First-principles data

Compound, Space group, Case, Functional, Remark, Result
Si4O5N2/Si(001) interface with a nearby oxygen vacancy, -, "0.3 Å into the amorphous Si4O5N2 from interface 1, total charge +1, reaction: Si-H-Si → Si-Si + H on a nearby anion", HSE06 + transition-state theory with a kT/h prefactor, "one path at one site in one model; an end point may not be fully relaxed; more than one step, with one saddle converged; the path dips below its start; not checked against measurements", log10 of the zero-point-corrected forward rate per second (at 125 °C) -7.6; log10 of the zero-point-corrected forward rate per second (at 400 °C) 1.0
N/Ir(111) (fcc) with one N adatom per cell, -, 102 Å² surface supercell, PBEsol + Boltzmann transport, the same calculation in r2SCAN missed its lab check, "diffuseness 1 - p of electron scattering (share of drift momentum lost, 0 if specular) 0.715; added resistivity times thickness per surface of a thick film 4.20 μΩ cm nm; diffuse-scattering cross-section per defect 18.4 Å²; rise in resistivity times thickness over the clean surface's, scaled to one defect per nm² 1.08 μΩ cm nm"
low-density amorphous InGaZnO4 (5.24 g/cm³), -, "9 non-hydroxyl O atoms (those within 4 Å of the defect) at interstitial H (charge +1; as a hydroxyl; nearest metals Ga at 2.4 Å, Zn at 2.5 Å, Ga at 2.7 Å, Ga at 3.4 Å and Zn at 3.5 Å)", r²SCAN, "not checked against measurements; a learned potential made the glass; without the cell's charged background, about 0.2 eV higher per unit of positive charge", mean initial-state O 1s binding-energy shift (relative to the same atoms without the defect) 0.05 eV
Sb on B's site in free-standing monolayer h-BN, -, -, HSE06, a charge is only barely stable, most stable charge with Fermi level in mid gap 0.00 e; highest stable charge 0.00 e; lowest stable charge -1 e
bare Cu(111) surface, -, "surface Cu atom (bonded to H and 9 Cu, and to Si of the adsorbate; 0.1 Å above the adsorbate-free surface's top heavy atom) beside intact adsorbed Si2H6, at a coverage of 1.14/nm²", PBEsol ΔSCF on r2SCAN+rVV10 geometries, "its lab check passed, but had no case like this; partly dissociated, with a bond stretched by over 18%; at best metastable, as a reacted form is lower", "core-level Cu 2p3/2 binding energy (from the Fermi level, calibrated to one measured line) 933.02 eV; core-level Cu 2p3/2 binding-energy shift (relative to the substrate's own line) 0.21 eV"
bare a-HfO2, -, "MoCl5 adsorbed on a full inhibitor layer of (dimethylamino)trimethylsilane (bound by SiMe3(NMe2) → SiC3H9* + C2H6N*; 0.8 per nm²), supercell area of 1.19 nm²", transition-state theory on optB88-vdW//r2SCAN+rVV10, not checked against measurements; one patch of a glass that a learned potential made; with estimated vibrations, Arrhenius activation energy of molecular desorption (400 °C) 2.87 eV; log10 of the rate constant of molecular desorption in s⁻¹ (250 °C) -10.9; log10 of the rate constant of molecular desorption in s⁻¹ (400 °C) -4.7; log10 of the rate constant of molecular desorption in s⁻¹ (550 °C) -0.8
MoO2Cl adsorbed on Mo(111), -, -, RPBE//rev-vdW-DF2, the same calculation in rev-vdW-DF2 missed its lab check, "adsorption energy (negative if bound) -5.34 eV; formation energy (against Mo(s), HCl(g), H2O(g) and H2(g)) -4.04 eV"
zinc-blende Si0.5Ge0.5, F-43m, "H-C pair (H_i–C_Si), an ordered alloy, charge 0, spin 1/2, about C3v symmetry, nucleus: Ge with 4 Si at 2.39 to 2.40 Å, 3.65 Å from the atom with the most spin, mean of 3 alike", r2SCAN on HSE06 geometries, -, net spin on the atom (in its Voronoi cell) 0.030 electrons
"H2S on AlN(10-10) with NH2 on all top Al sites and H on all top N sites, one per site", -, "coverage 1.08 per nm², reacted: split into SH (unbound) and H (on N), 1 S-H bond opened", ωB97M-V//r2SCAN+rVV10, not checked against measurements; other products may be lower, reactive adsorption energy from the gas (negative if exothermic) -0.52 eV
an isolated pair of neutral Nb and Pd atoms, -, lowest electronic state found, scalar-relativistic r2SCAN, -, highest occupied orbital energy (1.3 Å apart) -3.62 eV; highest occupied orbital energy (1.4 Å apart) -3.67 eV; highest occupied orbital energy (1.5 Å apart) -3.72 eV; highest occupied orbital energy (1.6 Å apart) -3.75 eV; highest occupied orbital energy (1.8 Å apart) -3.79 eV; highest occupied orbital energy (2 Å apart) -3.79 eV
Ru(PhEt) adsorbed on Ru(10-11), -, PhEt: ethylbenzene, rev-vdW-DF2, -, shortest bond from adsorbate Ru to surface Ru 2.56 Å; longest C-C bond length within the adsorbate 1.52 Å; longest Ru-C bond length within the adsorbate 2.32 Å
LaIrGe3, I4mm, r2SCAN-relaxed structure, PBEsol + Boltzmann transport with a constant mean free path, not checked against measurements, "transverse orbital magnetoresistance Δρ/ρ (averaged over three axes, with field times mean free path at 100 T nm) 0.99 %; transverse orbital magnetoresistance Δρ/ρ (averaged over three axes, with field times mean free path at 1000 T nm) 31 %; longitudinal orbital magnetoresistance Δρ/ρ (averaged over three axes, with field times mean free path at 100 T nm) 0.49 %; longitudinal orbital magnetoresistance Δρ/ρ (averaged over three axes, with field times mean free path at 1000 T nm) 13 %"
"O3 adsorbed on hydroxylated wurtzite ZnO(0001), with 5.6 bridging OH per nm²", -, "coverage 0.92 per nm², intact", r2SCAN+rVV10, "the gap nearly closes, so it's sensitive to the cell and method; the slab has an unscreened polarization field; a bond of the surface opens", shortest bond from adsorbate O to surface Zn 2.04 Å; largest change in O-O bond length on adsorption 0.095 Å
gallium phosphide (GaP), -, "vacancy-vacancy pair (VP–VGa), charge -1, spin 1/2, about Cs symmetry, nucleus: Ga with 3 P at 2.33 to 2.34 Å, with the most spin, mean of 2 alike", HSE06, this charge is never the stable one; the isotropic part lacks core polarization, isotropic ⁶⁹Ga hyperfine coupling a 249 MHz; axial ⁶⁹Ga hyperfine coupling b (A∥ = a + 2b) 44.5 MHz
"Si-site Cl at the commensurate tetragonal WSi2(110)/TiN(111) heterointerface, N-terminated on the TiN side", -, "area per solute 0.71 nm², supercell with 4:9 surface cells, rotation angle 0.2°, in-plane strains in TiN of 1.2% and 0.4%", r²SCAN, "this method missed its lab check; an idealized interface, with no sites tried inside the TiN", Rice-Wang change in the work of separation per solute atom (negative if embrittling) (solute on the WSi2 fracture surface) -3.81 eV; change in the work of separation per area (solute on the WSi2 fracture surface) -0.86 J/m²
reaction of liquid water with SiH(GeH3)2-H (a cluster model of SiGe) that breaks the Si-H bond, -, "3 additional explicit water molecules, pure water, direct pathway without an adduct", ωB97M-V/SMD//B3LYP-D4, this method missed its lab check, gas-phase electronic part of the Gibbs energy barrier at 25 °C 126.2 kJ/mol; continuum solvation part of the Gibbs energy barrier at 25 °C -34.5 kJ/mol; zero-point part of the Gibbs energy barrier at 25 °C -5.4 kJ/mol; thermal enthalpy part of the Gibbs energy barrier at 25 °C -3.0 kJ/mol; entropic (-TΔS) part of the Gibbs energy barrier at 25 °C 49.5 kJ/mol
"hydroxylated α-Al2O3(0001) with 15.3 bridging OH/nm², after adsorption of 0.7 HCl/nm²", -, cell area 1.37 nm², r2SCAN+rVV10, from a provisional projection, mean H-O ICOHP (added H bonded to 1 O) -7.08 eV; mean H-O bond order ICOBI (added H bonded to 1 O) 0.56
ferroelectric Pca2_1 ZrO2(001) film sandwiched between N-terminated MoN(0001) electrodes under short-circuit conditions, -, "MFM stack with abrupt interfaces, single-domain FE of 8 cation layers, NiAs-type MoN strained to the FE lattice, P counted from nonpolar cubic fluorite", r2SCAN+rVV10, this method missed its lab check; the electrode is strained by up to 7.6%; an electrode reconstructed; includes any change in the interface's bonding, "change in the electron barrier on polarization switching (pointing away from the electrode minus toward it) -1.50 eV; change in the electron barrier on polarization switching (pointing away from the electrode minus toward it, scaled to a thick film) -1.04 eV; effective screening length -0.085 Å"
"HCl/Si(100)-p(2×2), clean surface with buckled dimers", -, "undissociated, 0.85 molecules/nm²", r2SCAN+rVV10, "at best metastable, as a reacted form is lower in r2SCAN+rVV10", deformation energy of the surface 0.08 eV; deformation energy of the adsorbate 0.03 eV; interaction energy of the deformed adsorbate and surface -0.52 eV; nonlocal dispersion term of the adsorption energy -0.13 eV; zero-point energy change on adsorption 0.03 eV; highest harmonic wavenumber of the adsorbate 2368 cm-1
"rupture of the Si–N linkage of Si(NH2)2F-NHSiH3, a molecular model of silicon nitride, by HF together with HCl in aqueous medium", -, "with 3 extra water molecules treated explicitly, 1 mol L⁻¹ preassembled etchant, via an associative pathway", LC-ωPBE-D3(BJ)/SMD//B3LYP-D4, this method missed its lab check, "Gibbs energy of the third intermediate relative to the separated reactants (adduct, 25 °C) -74.3 kJ/mol; Gibbs energy of the fourth transition state relative to the separated reactants (2 H transfers, 25 °C) -64.6 kJ/mol; Gibbs energy of the fourth intermediate relative to the separated reactants (adduct, 25 °C) -149.2 kJ/mol; Gibbs energy of the fifth transition state relative to the separated reactants (Si-N breaks, 25 °C) -110.2 kJ/mol; Gibbs energy of the product complex relative to the separated reactants (25 °C) -125.9 kJ/mol"
neutral Sb atom interacting with a neutral Hg atom in vacuum, -, "spin treatment: unrestricted, state: lowest found", scalar-relativistic LDA, unlike r2SCAN's, net number of unpaired spins (2.4 Å apart) 1
Pca2_1 ZrO2:Sc with 6.25% Sc on the cation sublattice and 1.56% compensating plus 3.12% uncompensated V_O on the O sublattice, -, "stress-free, Zr30Sc2O61 SQS supercell, one configuration", r²SCAN, not checked against measurements, lattice constant a 5.273 Å; lattice constant b 5.070 Å; lattice constant c 5.093 Å
a-In–Ga–Zn–O with cation ratio In:Ga:Zn = 1:3:2, -, "H atom (neighbours Ga at 1.71 Å (which has 3 O), In at 1.99 Å (5 O); nearest O at 2.65 and 2.70 Å) at an O vacancy holding one H (charge 0; as H on metal; the missing O was bonded to 1 In and 2 Ga; nearest metals Ga at 1.6 Å, Ga at 1.9 Å, In at 2.5 Å, Zn at 3.3 Å and In at 3.5 Å)", LAK on r2SCAN geometries, a learned potential made the glass; it may ionize in a larger cell; this form is never the stable one in HSE06, net s spin on the atom (in its PAW sphere) 0.039 electrons
PtSi, Pnma, "(001) surface, outer planes as cut: Pt/Si/Si/Pt at depths of 0.0/0.7/1.7/2.3 Å, axes: 5.7 × 3.6 × 6.0 Å", optB88-vdW//rev-vdW-DF2, not checked against measurements, surface energy 1.92 J/m2
gaseous RuH2Cl2, -, name: dichlorodihydridoruthenium, binary-encounter-Bethe (BEB) theory on Hartree-Fock orbitals with an ωB97M-V threshold, not checked against measurements; Hartree-Fock's electronic state may differ from DFT's, total electron-impact ionization cross section at 12 eV 0.218 Å²; total electron-impact ionization cross section at 15 eV 1.35 Å²; total electron-impact ionization cross section at 20 eV 4.16 Å²; total electron-impact ionization cross section at 30 eV 7.89 Å²; total electron-impact ionization cross section at 50 eV 10.9 Å²; total electron-impact ionization cross section at 70 eV 11.4 Å²
tungsten (W), Im-3m, "isolated 0.63 nm thick (100) slab, 4 monolayers", r²SCAN, "magnetic here, unlike the bulk, perhaps spuriously; functionals differ widely on its moments", largest atomic magnetic moment 0.34 μB; lowest atomic magnetic moment (negative if opposed to the largest) -0.04 μB; net sum of the atomic magnetic moments (per 4-atom cell) 0.60 μB
gas-phase reaction CH3C(O)CHCO → CH3C(CH)O + CO, -, -, PBE0-D3(BJ), not checked against measurements; a ground state's spin is unsure, reaction enthalpy at 298 K 341.2 kJ/mol; reaction entropy at 298 K and 1 bar 163 J/(mol K)
neutral Ca atom interacting with a neutral I atom in vacuum, -, "lowest state identified, atoms colliding head-on, vs. initial relative kinetic energy", scalar-relativistic ωB97M-V, not checked against measurements, distance of closest approach (at 1000 eV) 0.609 Å; distance of closest approach (at 3000 eV) 0.4169 Å
beta-silicon nitride, -, "Pt atom occupying a Si lattice site (PtSi), charge -3, spin 1/2, about C1 symmetry, nucleus: Si with 4 N at 1.70 to 1.76 Å, 2.84 Å from the atom with the most spin", DD-PBE0 on HSE06 geometries, -, net spin on the atom (in its Voronoi cell) 0.018 electrons
ionizing collision of an electron with a free MoO2(NH2) molecule producing MoO(NH2) + O⁺ + 2e, -, -, ωB97M-V//ωB97X-D3(BJ), not checked against measurements, thermochemical threshold energy at 0 K 20.22 eV
MgPd5P, P4/mmm, r2SCAN-relaxed structure, r2SCAN with spin–orbit coupling, -, "product ρλ of resistivity and mean free path (constant mean free path, along a) 22.0 ×10⁻¹⁶ Ω m²; product ρλ of resistivity and mean free path (constant mean free path, along c) 14.0 ×10⁻¹⁶ Ω m²; product ρλ of resistivity and mean free path (constant mean free path, from the conductivity's mean over directions) 18.4 ×10⁻¹⁶ Ω m²"
an isolated pair of neutral Kr and Bi atoms, -, "lowest electronic state found, relative to the separate atoms", scalar-relativistic PBE0, "not checked against measurements; lacks spin-orbit coupling, which matters here", interaction energy (1.1 Å apart) 185.0 eV; interaction energy (1.2 Å apart) 125.4 eV; interaction energy (1.3 Å apart) 86.45 eV; interaction energy (1.4 Å apart) 60.25 eV; interaction energy (1.5 Å apart) 42.25 eV; interaction energy (1.6 Å apart) 29.74 eV